{"compound": "gaseous GaH2(SiH3)", "method": "PBE0-D3(BJ)", "molecular dipole moment [D]": 0.13, "energy of the highest occupied molecular orbital [eV]": -7.63, "calculated HOMO–LUMO gap [eV]": 5.50, "zero-point vibrational energy (ZPVE) [kJ/mol]": 96.9, "molar entropy under standard conditions of pressure, 298 K [J/(mol K)]": 309, "strongest infrared absorption peak, harmonic wavenumber [1/cm]": 1963}
{"compound": "gaseous TeF2", "system": "name: tellurium difluoride", "method": "ωB97M-V without VV10//ωB97X-D3(BJ)", "electric dipole moment [D]": 2.77}
{"compound": "gaseous AlCl2(OEt)", "system": "name: dichloro(ethoxo)aluminium", "method": "ωB97M-V without VV10//ωB97X-D3(BJ)", "electric dipole moment [D]": 1.88}
{"compound": "isolated neutral Te–W atom pair", "system": "μ < 0 if W is δ−, lowest-energy electronic solution found", "method": "scalar-relativistic r2SCAN", "dipole moment at a separation of 0.4 Å [D]": 1.64, "dipole moment at a separation of 0.45 Å [D]": 2.65, "dipole moment at a separation of 0.5 Å [D]": 3.87, "dipole moment at a separation of 0.6 Å [D]": -1.34, "dipole moment at a separation of 0.7 Å [D]": -2.38, "dipole moment at a separation of 0.8 Å [D]": -2.53}
{"compound": "isolated neutral Be–I atom pair", "system": "μ < 0 if I is δ−, lowest-energy electronic solution found", "method": "scalar-relativistic r2SCAN", "dipole moment at a separation of 1 Å [D]": 2.24, "dipole moment at a separation of 1.1 Å [D]": 2.26, "dipole moment at a separation of 1.2 Å [D]": 2.13, "dipole moment at a separation of 1.3 Å [D]": 2.02, "dipole moment at a separation of 1.4 Å [D]": 1.90, "dipole moment at a separation of 1.5 Å [D]": 1.74}
{"compound": "gaseous MgCl(OH)", "method": "PBE0-D3(BJ)", "molecular dipole moment [D]": 1.93, "energy of the highest occupied molecular orbital [eV]": -8.35, "calculated HOMO–LUMO gap [eV]": 6.86, "zero-point vibrational energy (ZPVE) [kJ/mol]": 34.3, "molar entropy under standard conditions of pressure, 298 K [J/(mol K)]": 287, "strongest infrared absorption peak, harmonic wavenumber [1/cm]": 832}
{"compound": "gaseous MgClI", "system": "name: chloroiodomagnesium", "method": "ωB97M-V without VV10//ωB97X-D3(BJ)", "electric dipole moment [D]": 0.49}
{"compound": "isolated neutral H–Ti atom pair", "system": "μ < 0 if Ti is δ−, lowest-energy electronic solution found", "method": "scalar-relativistic r2SCAN", "dipole moment at a separation of 0.25 Å [D]": -0.07, "dipole moment at a separation of 0.3 Å [D]": -0.07, "dipole moment at a separation of 0.35 Å [D]": 0.01, "dipole moment at a separation of 0.4 Å [D]": 0.16, "dipole moment at a separation of 0.45 Å [D]": 0.35, "dipole moment at a separation of 0.5 Å [D]": 0.57}
{"compound": "gaseous BMe(NEt2)", "system": "name: (diethylamido)(methyl)boron", "method": "ωB97M-V without VV10//ωB97X-D3(BJ)", "electric dipole moment [D]": 1.97}
{"compound": "gaseous SnH2(OH2)", "system": "name: aquadihydridotin", "method": "ωB97M-V without VV10//ωB97X-D3(BJ)", "electric dipole moment [D]": 2.59}
{"compound": "gaseous AlMe2(GeH3)", "method": "PBE0-D3(BJ)", "molecular dipole moment [D]": 1.58, "energy of the highest occupied molecular orbital [eV]": -7.12, "calculated HOMO–LUMO gap [eV]": 5.81, "zero-point vibrational energy (ZPVE) [kJ/mol]": 245.1, "molar entropy under standard conditions of pressure, 298 K [J/(mol K)]": 411, "strongest infrared absorption peak, harmonic wavenumber [1/cm]": 2107}
{"compound": "gaseous IrH(Me-amd)Cl(CO)", "system": "Me-amd: N,N'-dimethylacetamidinate", "method": "ωB97X-D3(BJ)", "electric dipole moment [D]": 6.94}